Q: What does r2SCAN+rVV10 give for face-centered cubic Rh(110) deposited on rhombohedral LaAlO3(10-14) (remark: this method failed a lab check: work of separation)?
A: The W_sep is 1.77 J/m^2.

Q: What does r2SCAN give for barium zinc oxide (BaZnO2) [P3121]?
A: The theoretical Eg^dir is 2.88 eV.

Q: What does r2SCAN+rVV10 with HSE06 band edges give for orthorhombic NiGe(011) on top of orthorhombic AlInN2(110) [wurtzite (10-10)] (remark: this method failed a lab check: a barrier's change between two metals on one substrate)?
A: The ΦBn is 0.269 eV and the ΦBp is 2.25 eV.

Q: What does r2SCAN+rVV10 give for orthorhombic ScGe(010) deposited on cubic SrTiO3(100) (remark: this method failed a lab check: work of separation)?
A: The W_sep is 2.53 J/m^2.

Q: What does r2SCAN+rVV10 with HSE06 band edges give for P-4m2 CdZnTe2(100) [zincblende (110)] on I-42d CuInSe2(101)?
A: The band offset VBM(CdZnTe2) − VBM(CuInSe2) is 0.0777 eV and the band offset CBM(CdZnTe2) − CBM(CuInSe2) is 0.865 eV.

Task: estimate the r2SCAN result for the Cu host with Cr solute at T = 500 K.
Answer: ΔG_seg (bulk → GB) -0.312 eV, solute segregation energy at the strongest trapping site -0.399 eV and solute misfit volume 3.88 Å^3

Task: estimate the r2SCAN+rVV10 result for Pm-3m ErMg(100) on Ia-3d Y3Al5O12(100).
Answer: minimum interfacial distance 2.09 Å and interfacial dipole 0.465 eV

Q: What does r2SCAN+rVV10 with HSE06 band edges give for Fm-3m Ag(111) on R-3m NaLuS2(10-14), fit 3 (remark: this method failed a lab check: a barrier's change between two metals on one substrate)?
A: The ΦBn is 0.977 eV and the ΦBp is 2.27 eV.